Calculated properties

* intermetallic MoCr$_8$ (1 0 1) (I4/mmm), film thickness 10.8 Å: HSE06 (remark: doubtful: it includes the strain energy of another functional's geometry) E$_{surf}$ 3.82 J/m2